## Al solute atom at the Σ9 (221) symmetric tilt grain boundary about the [1-10] axis in body-centred cubic Mo, most stable site, one solute atom per 0.89 nm²
DFT (r2SCAN) results
d_min(Al-Mo) at the Al solute: 2.45 Å
Bader charge of the aluminum solute: 1.23 e
Voronoi volume of the Al solute: 14.7 Å³

## Al at the Mo(110)/β-Si3N4(0001) coincidence interface, most stable site, one solute atom per 1.05 nm², matched at 15:2 surface cells, rotated by 19.5°, Si3N4 strained by 3.6% and 1.5%
DFT (r2SCAN) results
remark: an idealized interface, with no sites tried inside the Si3N4
d_min(Al-Mo) at the Al solute: 2.63 Å
d_min(Al-N) at the Al solute: 3.04 Å
d_min(Al-Si) at the Al solute: 3.29 Å
Bader charge of the aluminum solute: 0.98 e
Voronoi volume of the Al solute: 17.7 Å³